Simulation summary

ωB97M-V/SMD//B3LYP-D4 with no outer waters predicts that aqueous [RhCl3(H2O)3] (octahedral, singlet) has an intrinsic atomic orbital charge on Rh of 1.12 e, a mean intrinsic atomic orbital charge per Cl ligand of -0.57 e, a mean intrinsic atomic orbital charge per water ligand of 0.20 e and an intrinsic atomic orbital charge on the most positive H of 0.444 e.